bare Mo(110), intact adsorbed Ru(EtCp)2, coverage 0.89 per nm² by r²SCAN on r²SCAN+rVV10 geometries (remark: partly dissociated, with a bond stretched by over 18%) → adsorbate-modified work function 3.21 eV
clean Ru(0001) surface, reacted SiMe3(NHSiMe3) (split into C5H16NSi2 (on Ru) and CH3 (on Ru)), adsorption density 0.99 nm⁻² by r²SCAN on r²SCAN+rVV10 geometries (remark: other products may be lower) → adsorbate-modified work function 3.72 eV